[r2SCAN shifted to the HSE06 gap] Ca2Ga2SiO6(OH)2 (space group I-42m, tetragonal): onset of direct absorption at 1 per μm = 5.84 eV, theoretical onset above band gap = 0.30 eV, onset of direct absorption at 10 per μm = 6.76 eV, direct absorption at 589 nm = 0.00 per μm, efficiency of an ideal solar cell 0.5 μm thick by direct absorption = 0.0 %